Computed values

formula  symmetry  case  functional  remark  total magnetic moment per atom [μB per atom]
Co1 Gd1 Pb1 Si2  Aem2  -  PBEsol  -  1.38
Co1 In2 Ni1  P3m1  same cell size and shape as AgNiIn$_{2}$  rSCAN  -  0.62
Al2 C1 Ce2 Ru2  C2/m  uniaxially strained by -0.5% along [100]  PBEsol  -  0.12
Fe2 Ni1 Pd3 Pt2  Amm2  -  PBEsol  -  0.97
C2 Fe1 Lu1  P4/nmm  -  mBEEF  -  0.43
Cr1 I6 K1 Rb2  P-3m1  -  PBEsol+SOC  -  0.30
Au8 Fe3  C2/m  same cell size and shape as Fe$_{3}$Pd$_{8}$  AM05  -  0.83
S8 Sn1 V1 W2  Imm2  (010)-plane biaxial strain: -0.75%  rVV10  -  0.10
Co1 H6 K2 Zn1  P-3m1  -  N12-SX  -  0.10
Fe3 N8  R-3m  magnetic ordering: UUD  HSE06  -  0.07
PuIr2Si2  P4/nmm  +0.75% uniaxial strain along [110]  PBEsol  not the ground state  1.00
Fe2 Hf2 In1  P4/mbm  -  TM  -  0.57
Br1 Ca2 Ni1 O3  P4/nmm  -  rVV10  -  0.14
Ir2 Mn1 Sn4  R-3m  -  BEEF-vdW  not the ground state  0.54
Ag2 Co1 Si1 Te4  I-42m  (001) in-plane biaxial strain of +2.4%, no out-of-plane cell relaxation  mBEEF  -  0.38
Cr1 Rb3 Te4  I-43m  -  N12  -  0.12
Fe4 Ni2 Pd1 Pt1  Cmmm  -  r²SCAN+rVV10  -  1.77
Cl4 Mn1 Sr1  P2/m  magnetic ordering: UUD  LDA  -  0.28
Co1 Fe3 Mn1 Pd1  P3m1  -  HSE06  -  2.58
Co3 Ni1 Ru3  I4mm  -  r2SCAN  -  1.22
C4 Ti3 V3  P3m1  -  HSE06  -  0.14
Co8 Cr1  I4/mmm  -  HLE17  -  1.87
Al1 Co4 Pt4  I4/mmm  -  HSE06  -  1.03
full-Heusler ZrCo$_{2}$Ga  Fm-3m  (001)-plane biaxial strain: +2%  rMS-RPBEl  -  0.25